- InGaZnO4 in the amorphous state, O atom (bonded to 2 Ga and 1 Zn; 3.53 Å from the defect) at an O vacancy holding two H (charge +2; as one H on metal and a hydroxyl; the missing O was bonded to 1 In and 2 Ga; nearest metals Ga at 1.9 Å, Ga at 2.1 Å, In at 2.3 Å, Zn at 2.9 Å and Zn at 3.1 Å): r2SCAN (remark: not checked against measurements; a learned potential made the glass; includes a lasting rearrangement of the glass; without the cell's charged background, about 0.2 eV higher per unit of positive charge; with the core hole its sign may differ) O 1s binding energy shift without final-state effects, relative to the O average in the defect-free film 0.33 eV, initial-state ΔBE(O 1s) vs. the same atom without the defect 0.13 eV